Computed values

PBEsol predicts that Ni diffusion along the Σ5 (001) twist grain boundary in fcc Cu (remark: the same calculation in r2SCAN missed its lab check; may depend on the cell's width) has a Q = E_f + Em along [310] (E_f = 0 if no defect must form) of 1.04 eV, a Q = E_f + Em along [-130] (E_f = 0 if no defect must form) of 1.04 eV, a change in diffusion activation energy from bulk to boundary (direction of lowest activation energy) of -1.34 eV and an effective boundary activation energy with segregation, Qgb + E_seg, minus the bulk activation energy (lowest-Q direction) of -1.32 eV.

r2SCAN predicts that Al self-diffusion along the Σ7 (321)[-111] symmetric tilt grain boundary in fcc Al (remark: this method missed its lab check) has a Q = E_f + Em along [-111] (E_f = 0 if no defect must form) of 0.75 eV, a Q = E_f + Em along [1-45] (E_f = 0 if no defect must form) of 0.75 eV and a change in diffusion activation energy from bulk to boundary (direction of lowest activation energy) of -0.76 eV.

r2SCAN predicts that C diffusion along the Σ11 (113)[1-10] symmetric tilt grain boundary in fcc Rh (remark: this method missed its lab check) has a Q = E_f + Em along [1-10] (E_f = 0 if no defect must form) of 1.18 eV, a Q = E_f + Em along [33-2] (E_f = 0 if no defect must form) of 1.31 eV, a change in diffusion activation energy from bulk to boundary (direction of lowest activation energy) of -0.44 eV and an effective boundary activation energy with segregation, Qgb + E_seg, minus the bulk activation energy (lowest-Q direction) of -0.74 eV.